Task: estimate the r2SCAN result for FeNiPt in Imm2.
Answer: theoretical band gap 0.00 eV

Q: What does HSE06 give for Li<sub>2</sub>ZnO<sub>2</sub> in Cc?
A: The theoretical band gap is 4.35 eV.

Task: estimate the r2SCAN result for FrBa<sub>2</sub>NpO<sub>6</sub> in P-1 (treated as non-magnetic).
Answer: theoretical band gap 1.29 eV

Task: estimate the PBE result for tetragonal EuN4P2 in I-4.
Answer: theoretical band gap 0.97 eV